Calculated properties

At the r2SCAN+rVV10 level, a Cl atom (in Cl3Nb; bonded to Nb, and to Si of the surface; one of 2 alike) of reacted NbCl5 (split into Cl3Nb (on Co and Si) and 2 × Cl (on Si)) on clean CoSi$_2$(111) surface with Si–Co–Si trilayer termination (at a coverage of 0.91/nm²) (remark: other products may be lower) shows a Cl-Nb bond distance of 2.67 Å, a Cl–Si bond length to the surface of 2.19 Å and a vertical offset Δz from the highest non-H atom of the pre-adsorption surface of 2.2 Å.